DFT results

hexagonal WO$_3$ (space group P6$_3$/mcm), oxygen-site phosphorus (next to 1 W), 1/18 substitution / rSCAN / net μ$_{spin}$ per cell: 1 Bohr magnetons / maximum atom-resolved spin moment: 0.338 Bohr magnetons
Cr4SnSe8 (space group R-3m), neutral Se vacancy (site 2 of 2), 26-atom cell / AM05 / net μ$_{spin}$ per cell: 22.16 Bohr magnetons / maximum atom-resolved spin moment: 3.090 Bohr magnetons
tetragonal MnPt$_5$P (space group P4/mmm), neutral missing manganese atom, cell size N$_{atoms}$ = 28 / HISS / net μ$_{spin}$ per cell: 16.32 Bohr magnetons / maximum atom-resolved spin moment: 4.529 Bohr magnetons
AuAlClBr$_3$, bromine-site sulfur (site 2 of 3) in a sheet, 1/18 substitution / DFT-r2SCAN / net μ$_{spin}$ per cell: 1 Bohr magnetons / maximum atom-resolved spin moment: 0.410 Bohr magnetons
trigonal CsCdVCl$_6$ (space group P312), neutral chlorine self-interstitial, cell size N$_{atoms}$ = 27 / DFT-r2SCAN / net μ$_{spin}$ per cell: 5 Bohr magnetons / maximum atom-resolved spin moment: 1.762 Bohr magnetons
tetragonal Mg$_2$AuGaSe$_4$ (space group I$\bar{4}$2m), neutral missing gallium atom, cell size N$_{atoms}$ = 32 / PBEsol+D3 (remark: doubtful) / net μ$_{spin}$ per cell: 0.000 Bohr magnetons / maximum atom-resolved spin moment: 0.000 Bohr magnetons
pyrite-type SiN$_2$, nitrogen-site boron, 1/16 substitution / DFT (LDA) (remark: doubtful: the moment doesn't fit the electron count, so bands are partly filled on this k-mesh) / net μ$_{spin}$ per cell: 1.772 Bohr magnetons / maximum atom-resolved spin moment: 0.521 Bohr magnetons
cubic Fr$_2$PdBr$_6$ (space group Fm$\bar{3}$m), palladium-site copper, 1/4 substitution / HLE16 (remark: doubtful) / net μ$_{spin}$ per cell: 2.996 Bohr magnetons
monoclinic CuSiO$_3$ (space group P2$_1$/m), copper-site tin, 1/6 substitution / PBEsol+SOC (remark: not the ground state) / net μ$_{spin}$ per cell: 2.993 Bohr magnetons / maximum atom-resolved spin moment: 0.479 Bohr magnetons / maximum absolute m$_{orb}$ over all atomic sites: 0.082 Bohr magnetons
orthorhombic CsCuS$_4$ (space group P2$_1$2$_1$2$_1$), sulfur-site antimony (next to 1 Cu and 1 S), 1/32 substitution / DFT (LDA) / net μ$_{spin}$ per cell: 1 Bohr magnetons / maximum atom-resolved spin moment: 0.645 Bohr magnetons
triclinic Ba$_4$BO$_7$ (space group P1), distant dopant pair / DFT-r2SCAN / net μ$_{spin}$ per cell: 2 Bohr magnetons / maximum atom-resolved spin moment: 0.082 Bohr magnetons
monoclinic HfSn$_3$O$_8$ (space group P2), oxygen-site nitrogen (site 4 of 4), 1/16 substitution / TASK / net μ$_{spin}$ per cell: 0.998 Bohr magnetons / maximum atom-resolved spin moment: 0.680 Bohr magnetons
Zn2In2O5 (space group R3m), P substituting for O (site 5 of 5), 1 in 20 / r2SCAN+rVV10 / net μ$_{spin}$ per cell: 1 Bohr magnetons / maximum atom-resolved spin moment: 0.320 Bohr magnetons
NiBi$_2$F$_8$, neutral missing fluorine atom (next to 2 Ni) in a sheet, cell size N$_{atoms}$ = 33 / DFT-PBEsol / net μ$_{spin}$ per cell: 5 Bohr magnetons / maximum atom-resolved spin moment: 1.577 Bohr magnetons
double perovskite La$_2$NiPtO$_6$, neutral missing lanthanum atom, cell size N$_{atoms}$ = 40 / TASK (remark: doubtful: the moment doesn't fit the electron count, so bands are partly filled on this k-mesh) / net μ$_{spin}$ per cell: 7.478 Bohr magnetons / maximum atom-resolved spin moment: 1.698 Bohr magnetons
monoclinic CsHf$_2$Br$_9$ (space group P2/c), bromine-site tellurium (site 2 of 5), 1/36 substitution / vdW-DF-cx / net μ$_{spin}$ per cell: 1 Bohr magnetons / maximum atom-resolved spin moment: 0.831 Bohr magnetons